Formula & Symmetry & Case & Functional & Remark & Isotropic HFCC of ²⁹Si [MHz] & Anisotropic ²⁹Si hyperfine constant b (A∥ = a + 2b) [MHz] \\
\hline
diamond cubic Si & Fd-3m & As on Si's site next to Se on Si's site, charge 0, spin 1/2, about C3v symmetry, nucleus: Si with 4 Si at 2.35 to 2.36 Å, 3.86 Å from the atom with the most spin, mean of 3 alike & DD-PBE0 on HSE06 geometries & probably depends on the cell's size; the isotropic part lacks core polarization & -14.6 & -0.69 \\